Computed values

Task: estimate the DFT-PBEsol result for SnSrS3 [Pnma] (uniaxial [100] strain of +4.5%).
Answer: harmonic average of the effective mass of holes over crystal directions 0.824 m_0, elastic strain energy 5.420 meV per atom and uniaxial stress (+ tensile, − compressive) 1.694 GPa

Q: What does DFT-PBEsol give for Al7GaN8 [Pmm2] (uniaxial [001] strain of +0.5%) (remark: doubtful)?
A: The harmonic average of the effective mass of holes over crystal directions is 1.116 m_0.